{"formula": "CoCr8", "sg": "I4/mmm", "xc": "SevenNet-l3i5 (machine-learned potential)", "second-order elastic constant C44 [GPa]": 104.8, "Poisson's ratio from the Hill-averaged bulk and shear moduli": 0.348, "polycrystalline longitudinal elastic wave velocity v_l [km s⁻¹]": 6.382, "shear sound speed (polycrystalline) [km s⁻¹]": 3.084, "Θ_D (elastic) [K]": 456.6}
{"formula": "HfMgN2", "sg": "R-3m", "xc": "HSE03", "calculated band-gap energy [eV]": 2.00}
{"formula": "ordered WGe0.5Si1.5", "sg": "P2_1/m", "case": "aluminum atom occupying a germanium lattice site (Al_{Ge}), 1 in 4", "xc": "DFT-HSE06", "density of states within about 0.4 eV of the Fermi energy [states/eV per atom]": 0.177}
{"formula": "Sc3Te4", "sg": "C2/m", "xc": "DFT-HSE06", "remark": "doubtful: it includes the strain energy of another functional's geometry", "heat of formation [eV per atom]": -1.45}
{"formula": "Au3O4", "sg": "P2_1/c", "case": "platinum atom occupying a gold lattice site (Pt_{Au}) (site 2 of 2), 1 in 12", "xc": "MACE-MPA-0 (machine-learned potential)", "substitution energy E_sub [eV]": -0.68}
{"formula": "CuK2N6O12Pb", "sg": "Fmmm", "xc": "optPBE-vdW", "density of states within about 0.4 eV of the Fermi energy [states/eV per atom]": 0.229, "maximum site-projected spin moment [Bohr magnetons]": 0.001}
{"formula": "Cl2OOs", "sg": "Immm", "xc": "r2SCAN+D3(BJ)", "density of states within about 0.4 eV of the Fermi energy [states/eV per atom]": 0.196}
{"formula": "W2C", "sg": "P-31m", "xc": "r2SCAN+SOC", "density of states within about 0.4 eV of the Fermi energy [states/eV per atom]": 0.523}